Compound	Space group	System	Theory	Remark	Smallest-magnitude principal value of the ⁷⁵As hyperfine tensor [MHz]	Arsenic-75 hyperfine tensor eigenvalue with the middle absolute value [MHz]	Arsenic-75 hyperfine tensor eigenvalue with the largest absolute value [MHz]
zinc-blende GaAs	F-43m	vacancy of Ga next to interstitial H, charge -1, spin 1/2, about Cs symmetry, nucleus: As with 4 Ga at 2.45 to 2.47 Å, 4.14 Å from the atom with the most spin, mean of 2 alike	HSE06	probably depends on the cell's size; the isotropic part lacks core polarization; in a test radical the isotropic part was over 25% off the all-electron value	-2.96	-3.22	26.8